| Crystal | System | Method | Remark | Result |
|---|---|---|---|---|
| gaseous triisopropylgallium (Ga(iPr)3) | C atom (bonded to 3 H and C; one of 6 alike), isolated, in vacuum | PBEsol ΔSCF on r²SCAN+rVV10 geometries | its lab check passed, but lacked some of these elements | E_B(C 1s) (E_vac = 0, calibrated to one experimental line) 290.18 eV; E_B(C 1s) − E_B(C 1s of C bonded to 4 H in gas-phase CH4) -0.66 eV |
| single Mn atom on free-standing monolayer 1H-MoSe2 with a single Mo vacancy | - | RPBE on r²SCAN+rVV10 geometries | the same calculation in r2SCAN+rVV10 missed its lab check | −ΔE_ads at the most stable site, relative to the free atom 7.43 eV; ΔE_min (ref. adatom on pristine sheet) -7.26 eV |
| elementary step Ti(NH)Cl4* + H* → Ti(NH)Cl3* + HCl* on N/Ti-terminated TiN(100) | - | harmonic transition-state theory on rev-vdW-DF2 | this method missed its lab check on barriers; only an estimate, as no saddle converged; a reactant or product has no intact minimum | log10 of the forward rate constant in s⁻¹ at 200 °C, per site at unit coverages -1.9; log10 of the forward rate constant in s⁻¹ at 300 °C, per site at unit coverages 0.8; log10 of the forward rate constant in s⁻¹ at 400 °C, per site at unit coverages 2.7 |
| clean surface of InGaZnO4 in the amorphous phase | C atom (bonded to O and Co, and to O of the surface) of intact adsorbed CoCp(CO)2, surface concentration Γ = 0.86 nm⁻² | PBEsol ΔSCF on r²SCAN+rVV10 geometries | its lab check passed, but had no case like this; one small patch, and a learned potential made the glass; a bond of the surface opens; less sure, as electrons probably drifted into a level that the hole pulls down | C 1s BE (vs. E_vac of the adsorbate-free surface, one-point calibration to experiment) 293.20 eV |